We ran DFT-PBEsol on Ba3NiO4 (No. 167) (-1.2% uniaxial strain along [11-20]) and found that its calculated band gap is 0.59 eV.
We ran DFT-r2SCAN on CdZn3Se2STe (No. 8) and found that its calculated band gap is 1.33 eV.
We ran rMS-RPBEl on LaAg2Al3 (P6/mmm) and found that its density of states within about 0.2 eV of the Fermi level is 0.288 states/eV per atom.
We ran MGGAC on Mg2CdZnS4 (R3m) and found that its mean electron effective mass is 0.33 electron masses.